{"formula": "surface reaction CH₃C(C)C(CH)CH₃* + O* ⟶ CH₃C(C)C(C)CH₃* + OH* on the Ru(101̄1) slab", "xc": "r²SCAN+rVV10//rev-vdW-DF2", "remark": "not checked against measurements", "reaction energy with each species adsorbed separately [eV]": -0.01}
{"formula": "bare bixbyite In2O3(111)", "case": "ligand transfer O* + TiF4 → O-TiF3* + F*, which hands F to a top In atom (originally bonded to 5 O), 1.78 nm² cell", "xc": "rev-vdW-DF2//r²SCAN+rVV10", "remark": "not checked against measurements; the ligand ends on another atom", "energy of reaction, separated reactants to product [eV]": -1.20, "lowest reaction energy found among the sites, separated reactants to product [eV]": -1.47}
{"formula": "otherwise H-covered Si(001)-2×1", "case": "reaction SiH3* → SiH* + H2(g) (elimination from an adsorbed fragment; the group's H leaves with one of its own H atoms) at the two atoms of one dimer (Si-SiH3 and Si-H), 2.36 nm² cell", "xc": "RPBE//r²SCAN+rVV10", "remark": "not checked against measurements", "reaction energy including product desorption [eV]": 1.84, "reaction energy with products still adsorbed [eV]": 1.87, "E_des (product) [eV]": -0.03}
{"formula": "the reaction cyclo[CH(O)CHCHCHCHCH]* → C6H6* + O* on Mo(110)", "xc": "r²SCAN+rVV10//rev-vdW-DF2", "remark": "not checked against measurements", "reaction energy with each species adsorbed separately [eV]": -1.95}
{"formula": "reaction AlH(CH3)2* → AlH(CH3)* + CH3* on Al-terminated θ-CuAl2(001) precovered with 15.7 Al per nm²", "case": "1.46 nm² cell", "xc": "RPBE//rev-vdW-DF2", "remark": "this method puts whole depositions too far uphill", "reaction energy with each species adsorbed separately [eV]": -0.39}
{"formula": "surface reaction AlHCl_ads → AlH_ads + Cl_ads on NiAl(110), Al/Ni termination", "xc": "r²SCAN+rVV10//rev-vdW-DF2", "remark": "this method puts whole depositions too far uphill", "reaction energy with each species adsorbed separately [eV]": 0.65}
{"formula": "amorphous HfO₂ with 6.7 OH per 100 Å² of surface", "case": "reaction O-H* + Hf(NMe2)4 → O-Hf(NMe2)3* + HNMe2 (Hf(NMe2)4 = tetrakis(dimethylamido)hafnium) at a full inhibitor layer of chlorotrimethylsilane (bound by SiMe3Cl + H* → SiC3H9* + HCl; 2.5 per nm²), 1.19 nm² cell", "xc": "ωB97M-V//r²SCAN+rVV10", "remark": "not checked against measurements; a surface atom is drawn up, over an unknown barrier; one patch of a glass that a learned potential made", "reaction energy before product desorption, relative to the separated reactants [eV]": -0.76, "reaction energy between isolated reactants and isolated products [eV]": -0.16}
{"formula": "Co(0001) at a terrace loading of 1.2 I/nm²", "case": "etch step *Co + *I → CoI(g) (the Co is an adatom, and takes I from the terrace), 0.84 nm² cell", "xc": "rev-vdW-DF2//r²SCAN+rVV10", "remark": "not checked against measurements; the open-shell product is less sure", "ΔE to the separated products [eV]": 4.22, "reaction energy of the product desorption step [eV]": 4.06}
{"formula": "hydroxylated anatase TiO₂(001) with 4.7 terminal OH/nm²", "case": "reaction O-H* + InMe3 → O-InMe2* + CH4 (first ligand exchange), 1.28 nm² cell", "xc": "rev-vdW-DF2//r²SCAN+rVV10", "remark": "not checked against measurements; other bonds change too", "energy of the separated products relative to the separated reactants [eV]": -1.88, "reaction energy from separated reactants to adsorbed products, before desorption [eV]": -1.90, "E_des (product) [eV]": 0.02}
{"formula": "reaction Ta(N(CH3)2)2N* + H* → Ta(N(CH3)2)N* + HN(CH3)2* on N-terminated ε-TaN(10-11)", "xc": "optB88-vdW//rev-vdW-DF2", "remark": "this method puts whole depositions too far uphill", "reaction energy with each species adsorbed separately [eV]": 1.33}
{"formula": "conversion of adsorbed Al(CH₃)₃Cl and adsorbed ScCl₂ into adsorbed Al(CH₃)₂Cl and adsorbed Sc(CH₃)Cl₂ on Al/Sc-terminated Al₃Sc(111)", "xc": "optB88-vdW//rev-vdW-DF2", "remark": "this method puts whole depositions too far uphill; an adsorbate has partly split", "reaction energy with each species adsorbed separately [eV]": -0.66}
{"formula": "dissociation of adsorbed Nb(CH₃) into adsorbed Nb and adsorbed CH₃ on the Si-terminated NbSi₂(101̄2) surface", "xc": "optB88-vdW//rev-vdW-DF2", "remark": "this method puts whole depositions too far uphill; the surface itself rearranges", "reaction energy with each species adsorbed separately [eV]": -0.07}
{"formula": "bare Cu(111) slab", "case": "reaction [C2H3O2]* + Hf(NMe2)4 → NMe2* + [C2H3O2]Hf(NMe2)3* (Hf(NMe2)4 = tetrakis(dimethylamido)hafnium) at a full inhibitor layer of acetic acid (bound by AcOH → C2H3O2* + ½ H2; 6.7 per nm²), less one molecule per cell,, 1.48 nm² cell", "xc": "r²SCAN+rVV10", "remark": "not checked against measurements", "reaction energy before product desorption, relative to the separated reactants [eV]": -1.03}
{"formula": "CHCHCHCCH_ad → CHCHCHC_ad + CH_ad on NiSi(010) (Ni/Si-term., b < a < c)", "xc": "rev-vdW-DF2", "remark": "not checked against measurements; the surface itself rearranges", "reaction energy with each species adsorbed separately [eV]": -0.44}
{"formula": "AlN(0001) with 0.75 ML NH₂ + 0.25 ML NH₃ on the surface Al atoms", "case": "reaction NH2* + butanal → N=C4H8* + H2O, 1.00 nm² cell", "xc": "optB88-vdW//r²SCAN+rVV10", "remark": "not checked against measurements; other bonds change too; the polar slab has an unscreened field", "reaction energy before product desorption, relative to the separated reactants [eV]": -0.19, "reaction energy between isolated reactants and isolated products [eV]": 0.10, "byproduct desorption energy, E_des [eV]": 0.29}
{"formula": "reaction Rh(EtCp)(CO)* → Rh(EtCp)* + CO* on Rh(111)", "xc": "optB88-vdW//rev-vdW-DF2", "remark": "this method puts whole depositions too far uphill", "reaction energy with each species adsorbed separately [eV]": -0.01}